According to HSE06+rVV10 on r²SCAN+rVV10 geometries, single V atom on suspended h-BN monolayer with a tetravacancy centred on one N whose 6 edge atoms are each terminated by one H (adsorption configuration, supercell of 74 atoms excluding the adatom) has a highest filled level relative to the vacuum (on the atom's side) of -3.83 eV and a lowest empty level relative to the vacuum (on the atom's side) of -1.72 eV.
According to r2SCAN, a Ga vacancy near the interface of Al2O3 on GaN(0001) (0.8 Å into GaN from interface 1, Ga-face GaN (0001) / Al₂O₃, mixed 3 N, 1 O coordination) (remark: one site in one model; the defect moves or rebonds away from this site; includes a wider rearrangement of the stack; not converged with the cell's size; the same calculation in HSE06 missed its lab check) has a transition level above valence band of GaN (+3/+2) of 0.94 eV and a transition level above valence band of GaN (+2/-2) of 1.06 eV.
According to r2SCAN, an O atom (bonded to 1 Ga and 2 Zn; to 1 In, 1 Ga and 2 Zn without the defect; 3.17 Å from the defect) at interstitial H (charge +1; as a hydroxyl; nearest metals Zn at 2.3 Å, In at 2.6 Å, In at 2.8 Å, Ga at 2.8 Å and Zn at 3.3 Å) in amorphous phase of In-Ga-Zn-O with 1:1:2 cation stoichiometry (remark: not checked against measurements; a learned potential made the glass; without the cell's charged background, about 0.2 eV higher per unit of positive charge; with the core hole its sign may differ) has an initial-state O 1s binding-energy shift (relative to its element's mean in the defect-free film) of 0.20 eV and an initial-state O 1s binding-energy shift (relative to the same atom without the defect) of -0.07 eV.
According to r²SCAN ΔSCF on r²SCAN+rVV10 geometries, a surface Si atom (bonded to 3 Si, and to O of the adsorbate; 0.3 Å below the adsorbate-free surface's top heavy atom) beside reacted CF3COOH (split into C2F3O2 (on Si) and H (on Si)) on clean Si(100)-p(2×2) surface with asymmetric dimers (θ = 0.85 nm⁻²) (remark: other products may be lower) has a core-level Si 2p3/2 binding energy (from the vacuum level of the adsorbate-free surface, calibrated to one measured line) of 105.18 eV, a core-level Si 2p3/2 binding-energy shift (relative to the substrate's own line) of 0.93 eV, an initial-state part of the Si 2p3/2 shift (relative to the substrate's own line) of 0.79 eV and a final-state (screening) part of the Si 2p3/2 shift (relative to the substrate's own line) of 0.14 eV.
According to RPBE on rescaled r²SCAN geometries, a free-standing 4.12 nm thick (0001) film of WC in P6̄m2 (thickness 29 atomic layers, two W-terminated surfaces, T = 300 K, I ∥ [11̄00]) (remark: not checked against measurements) has a ballistic conductance per width of 16.3 G₀/nm, a ballistic conductance per cross-sectional area of 0.304 ×10¹⁵ S/m², a ratio to the bulk's ballistic conductance per area of 1.11 and a ratio to the bulk's conductivity (at the same constant relaxation time) of 1.09.
According to optB88-vdW//rev-vdW-DF2, SiH₃ on acac-precovered Ru(0001) (1.9 acac/nm²) (1.59 nm² cell, acac: acetylacetonate) (remark: the same calculation in rev-vdW-DF2 missed its lab check on clean surfaces; a bond is so stretched that an adsorbate may be little more than its pieces; the clean surface's cell may differ in width) has a change in adsorption energy from the clean surface (positive if weaker) of 0.20 eV.
At the TASK on r²SCAN+rVV10 geometries level, a wurtzite Al₀.₆₇Sc₀.₃₃N(0001) capacitor with short-circuited Pt(111) electrodes (8 cation planes thick, ordered alloy with zigzag chains of the rarer cation, fcc Pt strained to fit the film, abrupt single-domain model, with 1/3 N added for each outermost cation at its top interface, polarized away from the top interface) (remark: not checked against measurements) shows an out-of-plane electric field in the film (negative if it opposes the polarization) of -0.9 MV/cm.
At the PBEsol level, a cluster of 2 In atoms on adsorbate-free tetragonal W₂N(001) isostructural with β-Mo₂N (most stable isomer lying flat on the surface) (remark: the surface is metastable, as it has a lower form) shows a shortest In-In distance within the cluster of 3.15 Å, a shortest distance to a surface N atom of 2.33 Å, a net Bader charge on the cluster of 0.10 e, a net Hirshfeld spin moment on the cluster of 0.0 μB and an adhesion energy against the free cluster frozen in this shape (positive if bound) of 5.19 eV.